formula, space group, system, method, remark, result
ZnMgBa₂N, No. 123, -, SevenNet-l3i5 (machine-learned potential), -, ΔHf -0.3 eV/atom
SnWSr₄O₈, No. 123, -, mBEEF, doubtful: it includes the strain energy of another functional's geometry, ΔHf -2.6 eV/atom
InGaBi2, I-42d, +2.4% biaxial strain in the (001) plane, DFT (r2SCAN), -, density of states within about 0.2 eV of the Fermi energy 0.057 states/eV per atom; strain-induced change in total energy 6.396 meV per atom; mean in-plane normal stress in the tension-positive convention 1.199 GPa
Fe₃CrNb₂, No. 194, -, PET-OMat-S (machine-learned potential), -, isotropic shear modulus μ (Hill approximation) 66.77 GPa; VRH Young's modulus 175.9 GPa; elastic constant C11 281.3 GPa; elastic constant C12 133.9 GPa; elastic constant C13 95.02 GPa; elastic constant C33 243.4 GPa
RhGe₂, No. 225, -, DFT (LDA), -, density of states within about 0.2 eV of the Fermi energy 0.406 states/eV per atom; avg. Fermi velocity vF 7.503 10⁵ m/s; isotropic shear modulus μ (Hill approximation) 18.37 GPa; VRH Young's modulus 52.92 GPa; elastic constant C11 170.0 GPa; elastic constant C12 137.8 GPa
Ge₃Te₄, No. 166, under 4 GPa, r2SCAN+rVV10, -, volumetric strain -7.904 %
VPd6In, P4/mmm, -, hybrid DFT (HSE06), -, magnetization M 0.1 μB per atom
CO₂, No. 60, -, AFQMC, -, cohesion energy 5.697 eV/atom
Ni₄MgCa, No. 216, -, DFT-PBEsol, -, calculated VBM–CBM gap 0.0 eV
SnClI, Pnma, -1% uniaxial strain along [010], r2SCAN+rVV10, -, calculated VBM–CBM gap 2.8 eV
Pd₃Ni₂Co₄, No. 71, -, MACE-MPA-0 (machine-learned potential), -, isotropic shear modulus μ (Hill approximation) 78.40 GPa; VRH Young's modulus 204.9 GPa; ν_VRH 0.307; isotropic aggregate VP 5.363 km/s; S-wave velocity of the polycrystalline material 2.831 km/s; Debye temperature (elastic) 404.1 K
Ni₅MoNb₆, No. 71, -, DFT-PBEsol, -, calculated VBM–CBM gap 0.0 eV
InGaAl2BAs5, Cm, -, DFT-PBEsol, -, conduction-band effective mass 0.32 m₀
Ca8Pd5AuZn2, Fmm2, Fmm2 order with 33% unlike pairs, hybrid DFT (HSE06), -, density of states within about 0.4 eV of the Fermi energy 0.371 states/eV per atom
BaBiSe2F, P4/nmm, +1.5% uniaxial strain along [110], evGW0@r2SCAN, -, calculated Eg (direct) 0.754 eV
Zr₅HfN₆, No. 189, -, TM, -, mean atomic volume 13 Å³/atom
Pt₃Ge, No. 194, -, hybrid DFT (HSE06), -, ΔHf -0.2 eV/atom
Pb₂RbCsBr₆, No. 123, +2.4% shear deformation between [110] and [001], hybrid DFT (HSE06), -, calculated VBM–CBM gap 2.3 eV
ZrCo4Cu, F-43m, spins parallel, BLYP, -, magnetization M 0.8 μB per atom
PdSrAs, No. 187, constrained to the BaPdAs lattice, PET-MAD-S 1.6 (machine-learned potential), -, elastic constant C44 17.34 GPa; ν_VRH 0.311; isotropic aggregate VP 3.759 km/s; S-wave velocity of the polycrystalline material 1.967 km/s; Debye temperature (elastic) 220.7 K
SnCoIrMn, No. 216, -, DFT-PBEsol, -, mean atomic volume 14 Å³/atom
Co₅Nb₃Ti₂, No. 123, -, PET-OMat-S (machine-learned potential), -, isotropic shear modulus μ (Hill approximation) 57.48 GPa; VRH Young's modulus 156.0 GPa; elastic constant C11 251.4 GPa; elastic constant C12 127.4 GPa; elastic constant C13 153.4 GPa; elastic constant C33 273.3 GPa
Ga₄Cr₃Mn, No. 123, -, DFT-PBEsol, without LO-TO splitting, highest optical phonon frequency at Γ 254 cm^-1
PbReF6, R-3, -, DFT (r2SCAN), -, magnetization M 0.4 μB per atom